Calculated properties

gaseous 2,2,6,6-tetramethyl-3,5-heptanedione (enol) (Hthd), C atom (bonded to O and 2 C; C-O 1.25 Å, C-C 1.43 to 1.53 Å), isolated molecule / RPBE ΔSCF on r2SCAN+rVV10 geometries / core-level C 1s binding energy (from the vacuum level, calibrated to one measured line) 292.07 eV / core-level C 1s binding-energy shift (relative to C bonded to 4 H in gaseous CH4) 1.23 eV
gaseous methylamine (MeNH2), C atom (bonded to 3 H and N), isolated molecule / PBEsol ΔSCF on r2SCAN+rVV10 geometries / core-level C 1s binding energy (from the vacuum level, calibrated to one measured line) 291.61 eV / core-level C 1s binding-energy shift (relative to C bonded to 4 H in gaseous CH4) 0.77 eV
bare Ir(111), C atom (in C6H14NSi; bonded to 3 H and C; one of 4 alike) of reacted SiH3(NiPr2) (split into C6H14NSi (on Ir) and 3 × H (on Ir)), coverage 0.98 per nm² / RPBE ΔSCF on r2SCAN+rVV10 geometries (remark: its lab check passed, but had no case like this; other products may be lower; the hole is probably overscreened in this small cell; a charge-transfer final state, so the main line may lie higher) / core-level C 1s binding energy (from the Fermi level, calibrated to one measured line) 284.73 eV
silanol-terminated SiO2 (α-cristobalite, (101) face) with 4.9 single ≡Si–OH sites per nm², C atom (in C9H23Al2O2; bonded to H, O and 2 C; one of 2 alike) of the adsorbed product of the step O-SiMe3* + [AlMe2(OiPr)]2 → O-Al2Me3(OiPr)2* + SiMe4 (earlier: SiMe3(NMe2) binds at O-H and loses NMe2 as HNMe2), coverage 0.61 per nm² / PBEsol ΔSCF on r2SCAN+rVV10 geometries (remark: its lab check passed, but had no case like this; the product may have lower forms) / core-level C 1s binding energy (from the vacuum level of the adsorbate-free surface, calibrated to one measured line) 292.17 eV
p(2×2) asymmetric-dimer reconstruction of clean Si(100), C atom (in C2H6B; bonded to 3 H and B; one of 2 alike) of reacted BMe3 (split into C2H6B (on Si) and CH3 (on Si)), coverage 0.85 per nm² / r2SCAN ΔSCF on r2SCAN+rVV10 geometries (remark: its lab check passed, but had no case like this; other products may be lower) / core-level C 1s binding energy (from the vacuum level of the adsorbate-free surface, calibrated to one measured line) 289.24 eV
NH2/NH-terminated β-Si3N4(0001) with 6.0 NH2 nm⁻² and 6.0 NH nm⁻², C atom (in C12H30HfN3; bonded to 3 H and C; one of 6 alike) of the adsorbed product of the step N-H* + Hf(NEt2)4 → N-Hf(NEt2)3* + HNEt2, coverage 0.67 per nm² / HSE06 ΔSCF on r2SCAN+rVV10 geometries (remark: its lab check passed, but had no case like this; the product may have lower forms) / core-level C 1s binding energy (from the vacuum level of the adsorbate-free surface, calibrated to one measured line) 288.85 eV
gaseous 1,4-di-tert-butyl-1,4-diazabutadiene (tBu-dad), C atom (bonded to H, N and C; one of 2 alike), isolated molecule / HSE06 ΔSCF on r2SCAN+rVV10 geometries / core-level C 1s binding energy (from the vacuum level, calibrated to one measured line) 291.25 eV / core-level C 1s binding-energy shift (relative to C bonded to 4 H in gaseous CH4) 0.41 eV
gaseous hexafluoroacetylacetone (enol) (Hhfac), C atom (bonded to O and 2 C; C-O 1.31 Å, C-C 1.36 to 1.52 Å), isolated molecule / RPBE ΔSCF on r2SCAN+rVV10 geometries / core-level C 1s binding energy (from the vacuum level, calibrated to one measured line) 294.00 eV / core-level C 1s binding-energy shift (relative to C bonded to 4 H in gaseous CH4) 3.16 eV
gaseous methylhydrazine (MeNHNH2), C atom (bonded to 3 H and N), isolated molecule / RPBE ΔSCF on r2SCAN+rVV10 geometries / core-level C 1s binding energy (from the vacuum level, calibrated to one measured line) 291.52 eV / core-level C 1s binding-energy shift (relative to C bonded to 4 H in gaseous CH4) 0.68 eV
bare monoclinic-phase HfO2 (-111) substrate, C atom (bonded to 3 H and Si; one of 2 alike) of intact adsorbed SiMe2(NMe2)2, coverage 0.76 per nm² / HSE06 ΔSCF on r2SCAN+rVV10 geometries (remark: its lab check passed, but had no case like this; at best metastable, as a reacted form is lower) / core-level C 1s binding energy (from the vacuum level of the adsorbate-free surface, calibrated to one measured line) 289.60 eV
Mo(110), with half a layer of O in threefold hollows (2×1), C atom (bonded to H and 2 C; one of 3 alike) of intact adsorbed pyridine, coverage 0.89 per nm² / RPBE ΔSCF on r2SCAN+rVV10 geometries (remark: its lab check passed, but had no case like this) / core-level C 1s binding energy (from the Fermi level, calibrated to one measured line) 284.59 eV
clean (010) face of orthorhombic NiSi (Pnma, shortest axis b), C atom (in C2H5; bonded to 2 H and C, and to Si of the surface; one of 2 alike) of reacted GaEt3 (split into C2H5Ga (on Ni) and 2 × C2H5 (on Si)), coverage 0.89 per nm² / RPBE ΔSCF on r2SCAN+rVV10 geometries (remark: its lab check passed, but had no case like this; the thin slab distorts; the surface is metastable, as it has a lower form; other products may be lower) / core-level C 1s binding energy (from the Fermi level, calibrated to one measured line) 283.78 eV
gaseous dicobalt hexacarbonyl tert-butylacetylene (CCTBA), C atom (bonded to 4 C), isolated molecule / HSE06 ΔSCF on r2SCAN+rVV10 geometries / core-level C 1s binding energy (from the vacuum level, calibrated to one measured line) 291.17 eV / core-level C 1s binding-energy shift (relative to C bonded to 4 H in gaseous CH4) 0.33 eV
pristine Cu(111), C atom (in C2H5Zn; bonded to 3 H and C) of reacted ZnEt2 (split into C2H5Zn (on Cu) and C2H5 (on Cu)), coverage 0.67 per nm² / r2SCAN ΔSCF on r2SCAN+rVV10 geometries (remark: its lab check passed, but had no case like this; other products may be lower) / core-level C 1s binding energy (from the Fermi level, calibrated to one measured line) 284.31 eV
hydroxylated α-Al2O3(0001), with 15.3 bridging OH per nm², C atom (in C9H24HfN3; bonded to 3 H and C; one of 3 alike) of the adsorbed product of the step O-H* + Hf(NEtMe)4 → O-Hf(NEtMe)3* + HNEtMe, coverage 0.73 per nm² / HSE06 ΔSCF on r2SCAN+rVV10 geometries (remark: its lab check passed, but had no case like this; the product may have lower forms) / core-level C 1s binding energy (from the vacuum level of the adsorbate-free surface, calibrated to one measured line) 288.68 eV
bare AlN(10-10), C atom (bonded to 2 C and O, and to N of the surface) of intact adsorbed acetylacetone (enol), coverage 1.08 per nm² / r2SCAN ΔSCF on r2SCAN+rVV10 geometries (remark: its lab check passed, but had no case like this; at best metastable, as a reacted form is lower) / core-level C 1s binding energy (from the vacuum level of the adsorbate-free surface, calibrated to one measured line) 292.86 eV
pristine Pt(111), C atom (in CO; bonded to O, and to 3 Pt of the surface) of the adsorbed product of the step Mo(CO)6 → Mo(CO)5* + CO*, coverage 0.94 per nm² / PBEsol ΔSCF on r2SCAN+rVV10 geometries (remark: its lab check passed, but had no case like this; the program warned about the relaxation's electronic state; the product may have lower forms) / core-level C 1s binding energy (from the Fermi level, calibrated to one measured line) 285.85 eV
adsorbate-free (111) surface of CoSi2 with Si/Co/Si as its top three atomic layers, C atom (bonded to 2 H, C and S) of intact adsorbed BuSH, coverage 0.91 per nm² / RPBE ΔSCF on r2SCAN+rVV10 geometries (remark: its lab check passed, but had no case like this) / core-level C 1s binding energy (from the Fermi level, calibrated to one measured line) 284.73 eV
pristine RuAl (110) facet, C atom (in C4H9S; bonded to 3 H and C) of reacted BuSH (split into C4H9S (on Ru) and H (on Ru)), coverage 1.00 per nm² / r2SCAN ΔSCF on r2SCAN+rVV10 geometries (remark: its lab check passed, but had no case like this; other products may be lower) / core-level C 1s binding energy (from the Fermi level, calibrated to one measured line) 284.65 eV
TiN(111) with a complete O monolayer at the would-be N positions and 1/3 ML of H bound to O, C atom (bonded to 3 C) of intact adsorbed benzaldehyde, coverage 1.08 per nm² / r2SCAN ΔSCF on r2SCAN+rVV10 geometries (remark: its lab check passed, but had no case like this; an idealized termination; a bond of the surface opens) / core-level C 1s binding energy (from the Fermi level, calibrated to one measured line) 284.80 eV
Ru(0001) with 1 ML of H in fcc sites, C atom (bonded to H, C and N; one of 2 alike) of intact adsorbed 1,3-dimethylimidazol-2-ylidene, coverage 0.99 per nm² / r2SCAN ΔSCF on r2SCAN+rVV10 geometries (remark: its lab check passed, but had no case like this; at best metastable, as a reacted form is lower; the hole is probably overscreened in this small cell; a charge-transfer final state, so the main line may lie higher) / core-level C 1s binding energy (from the Fermi level, calibrated to one measured line) 285.95 eV
hydroxylated anatase TiO2 (001) facet with 4.7 singly coordinated OH groups per nm², C atom (in C6H6N; bonded to N and 2 C) of the adsorbed product of the step OH* + aniline → NHPh* + H2O, coverage 0.78 per nm² / r2SCAN ΔSCF on r2SCAN+rVV10 geometries (remark: the real surface's full reconstruction is left out; the product may have lower forms) / core-level C 1s binding energy (from the vacuum level of the adsorbate-free surface, calibrated to one measured line) 290.71 eV
clean C54-TiSi2(001) slab, C atom (bonded to H and 2 C; one of 2 alike) of intact adsorbed MgCp2, coverage 0.64 per nm² / PBEsol ΔSCF on r2SCAN+rVV10 geometries (remark: its lab check passed, but had no case like this; the thin slab distorts; the surface is metastable, as it has a lower form; partly dissociated, with a bond stretched by over 18%) / core-level C 1s binding energy (from the Fermi level, calibrated to one measured line) 284.31 eV
monoclinic ZrO2(-111) hydroxylated to 4.5 bridged OH groups/nm², C atom (in C4H12NSi; bonded to 2 H, N and C; one of 2 alike) of the adsorbed product of the step O-H* + SiH2(NEt2)2 → O-SiH2(NEt2)* + HNEt2, coverage 0.75 per nm² / PBEsol ΔSCF on r2SCAN+rVV10 geometries (remark: its lab check passed, but had no case like this; the product may have lower forms) / core-level C 1s binding energy (from the vacuum level of the adsorbate-free surface, calibrated to one measured line) 290.68 eV